Simulation summary

Formula; Symmetry; System; Theory; Remark; Result
PtSeTe; P3̄m1, #164; iron substitutional on platinum (Fe_{Pt}) (next to 6 Te), on 1 of 8 sublattice sites; PET-OMat-S (machine-learned potential); -; substitution energy E_sub 0.83 eV
Ti; Cmcm; -; WC; -; D(E) averaged from about 0.4 eV below to about 0.4 eV above EF 1.190 states/eV per atom
Cu₄Zr₃Pd; Im3̄m, #229; -; r2SCAN meta-GGA; doubtful: it includes the strain energy of another functional's geometry; ΔE_mix vs. Pm3̄m CuZr and Pm3̄m CuPd 12.41 meV atom⁻¹
B20 cobalt monosilicide; -; manganese substitutional on cobalt (Mn_{Co}), on 1 of 16 sublattice sites; DFT (PBE); -; "unit cell dimension a 4.438 Å; average of the 13 shortest interatomic distances from the doping site 2.545 Å; volume change per atom 0.536 %"
Cd₂MgS₃; P3m1, #156; -; HSE06@PBE; -; "computed largest Eg near the Fermi energy 2.554 eV; computed energy of the lowest unoccupied state relative to the highest occupied state 2.554 eV"
Mo₂Cr; I4/mmm, #139; (110) surface plane, 6.5 Å thick; rVV10; doubtful: it includes the strain energy of another functional's geometry; surface energy 3.08 J m⁻²
CoAu₃; Pm3̄m, #221; -; DFT (PBE); not the ground state; V/N 16.6 A^3/atom
As₂Se₂S; -; two-dimensional crystal; DFT (PBEsol); doubtful: it includes the strain energy of another functional's geometry; ΔE_mix vs. isostructural 2D As₂Se₃ and 2D As₂S₃ -7.121 meV atom⁻¹
tin(IV) oxide; -; (001)-cut slab, thickness of about 8 Å, with substitution of the outermost Sn by Hf; PBE0@PBE; -; CBM depth below vacuum 2.71 eV
B2 AlRu; Pm3̄m, #221; manganese substitutional on ruthenium (Mn_{Ru}), on 1 of 16 sublattice sites; PET-OMat-S (machine-learned potential); -; substitution energy E_sub 0.11 eV
chalcopyrite silver gallium ditelluride; -; (110) surface plane, 6.7 Å thick; DFT (PBEsol); -; CBM depth below vacuum 4.48 eV
GeSc₂Se₂Te₂; Imm2, #44; (010) surface plane, 8.5 Å thick; HSEsol; -; valence band maximum below the vacuum level 5.19 eV